EuGeN2 in P3m1, -1.2% uniaxial strain along [1-100] by DFT (PBEsol) (remark: doubtful) -> N(E) within ~0.2 eV of EF 0.822 states/eV per atom, spin polarization P close to the Fermi level 87.97 %
Mn2ZnTe3 in P-3m1, -1.5% uniaxial strain along [0001] by DFT (r2SCAN) -> N(E) within ~0.2 eV of EF 0.444 states/eV per atom, spin polarization P close to the Fermi level 8.71 %, maximum local spin moment 4.184 μB
AgPd2Sn in F-43m by RPBE -> N(E) within ~0.2 eV of EF 0.428 states/eV per atom, average Fermi velocity 8.594 10⁵ m/s
W2Mo in Fmmm, +1.5% uniaxial strain along [010], other dimensions held by DFT (PBEsol) -> N(E) within ~0.2 eV of EF 0.503 states/eV per atom, average Fermi velocity 7.565 10⁵ m/s, strain energy Es 5.360 meV per atom, tension-positive uniaxial stress 7.501 GPa
D03 trimanganese silicide by DFT (PBE) (remark: doubtful) -> N(E) within ~0.2 eV of EF 0.864 states/eV per atom, average Fermi velocity 1.862 10⁵ m/s, spin polarization P close to the Fermi level 78.96 %, maximum local spin moment 2.232 μB [measured: ordered moment 1.72 μB (DO3, for Mn, B site)]
B2 LiAg by AM05 -> N(E) within ~0.2 eV of EF 0.295 states/eV per atom, average Fermi velocity 10.17 10⁵ m/s, GH 13.33 GPa, Young's modulus (Voigt–Reuss–Hill average) 36.54 GPa, elastic constant C11 49.83 GPa, elastic constant C12 45.79 GPa
RuIrO4 in Cmmm, -2.25% biaxial strain in the (100) plane, other dimensions held by DFT (PBEsol) -> N(E) within ~0.2 eV of EF 0.448 states/eV per atom, strain energy Es 28.87 meV per atom, avg. in-plane stress (+ = tension) -20.32 GPa
Pt in Fm-3m by DFT (PBE) -> N(E) within ~0.2 eV of EF 1.887 states/eV per atom, average Fermi velocity 4.043 10⁵ m/s, GH 54.85 GPa, Young's modulus (Voigt–Reuss–Hill average) 153.3 GPa, elastic constant C11 308.4 GPa, elastic constant C12 220.7 GPa [measured: shear modulus 61 GPa (fcc, commercial purity), Young's modulus 171 GPa (298 K, commercially pure), C11 346.7 GPa (fcc, 298 K), C12 250.7 GPa (cubic, single crystal)]
gallium(III) antimonide in P4/nmm, on the lattice of AlSb by DFT (r2SCAN) (remark: doubtful) -> N(E) within ~0.2 eV of EF 0.427 states/eV per atom, average Fermi velocity 9.117 10⁵ m/s
Pd2Ni2GeSi3 in Pm by DFT (PBEsol) -> N(E) within ~0.2 eV of EF 0.299 states/eV per atom
HgSnN2 in R3m by DFT (PBEsol) -> N(E) within ~0.2 eV of EF 0.244 states/eV per atom, average Fermi velocity 1.956 10⁵ m/s
EuPbTi2O6 in I-42m, on the lattice of BaEuTi2O6 by DFT (LDA) -> N(E) within ~0.2 eV of EF 0.591 states/eV per atom, spin polarization P close to the Fermi level 67.49 %, maximum local spin moment 6.472 μB
WMo in Cmme by DFT (PBEsol) -> N(E) within ~0.2 eV of EF 0.554 states/eV per atom, average Fermi velocity 7.214 10⁵ m/s
EuZn2Ge2 in P4/nmm by DFT (PBEsol) (remark: doubtful) -> N(E) within ~0.2 eV of EF 0.465 states/eV per atom, spin polarization P close to the Fermi level 54.34 %
CdAg3 in I4/mmm by PW91 -> N(E) within ~0.2 eV of EF 0.271 states/eV per atom, average Fermi velocity 13.97 10⁵ m/s
Ni6SbTe2 in I4mm by DFT (LDA) -> N(E) within ~0.2 eV of EF 0.671 states/eV per atom
Ge3C in P-4m2, +2.4% biaxial strain in the (110) plane by GFN1-xTB (tight binding) -> N(E) within ~0.2 eV of EF 0.027 states/eV per atom, strain energy Es 9.855 meV per atom, avg. in-plane stress (+ = tension) 3.453 GPa
RbHgBr3 in Pm-3m by DFT (PBEsol) -> N(E) within ~0.2 eV of EF 0.147 states/eV per atom
NbSiC2 in P3m1 by DFT (r2SCAN) -> N(E) within ~0.2 eV of EF 0.214 states/eV per atom
CrPCl in P-6m2 by r²SCAN+rVV10 -> N(E) within ~0.2 eV of EF 0.769 states/eV per atom, spin polarization P close to the Fermi level 92.05 %, maximum local spin moment 3.833 μB
Au2PdSn in Fm-3m by DFT (PBEsol) -> N(E) within ~0.2 eV of EF 0.476 states/eV per atom, average Fermi velocity 7.303 10⁵ m/s
TaV3C4 in P-6m2, on the lattice of TaNb3C4 by DFT (LDA) -> N(E) within ~0.2 eV of EF 0.729 states/eV per atom
Sr2RuNbO6 in I4/m, -3% uniaxial strain along [110] by DFT (PBE) -> N(E) within ~0.2 eV of EF 0.306 states/eV per atom, spin polarization P close to the Fermi level -84.34 %, maximum local spin moment 0.795 μB
Fe2Co3Ni3 in P4mm, -1.5% uniaxial strain along [110] by DFT (PBEsol) -> N(E) within ~0.2 eV of EF 0.816 states/eV per atom, spin polarization P close to the Fermi level -55.22 %, maximum local spin moment 2.655 μB, strain energy Es 2.383 meV per atom, tension-positive uniaxial stress -4.475 GPa